We ran HSE06 ΔSCF on r²SCAN geometries on an In atom (with a share of the trapped electrons; neighbours O at 2.17, 2.22, 2.22, 2.25 and 2.64 Å; nearest metal In at 2.83 Å; 5.46 Å from the defect) at interstitial H (charge -1; as a hydroxyl; nearest metals Zn at 2.4 Å, In at 2.6 Å, In at 2.7 Å, Zn at 2.8 Å and In at 2.9 Å) in amorphous In-Zn oxide (In:Zn = 2:1) (remark: not checked against measurements; a learned potential made the glass; it may ionize in a larger cell; metals trap two of the electrons, and in HSE06 such forms are almost never as stable as charge +1; includes a lasting rearrangement of the glass; without the cell's charged background, about 0.2 eV higher per unit of positive charge) and found that its E$_{B}$(In 3d) − ⟨E$_{B}$(In 3d, defect-free film)⟩ is -0.54 eV.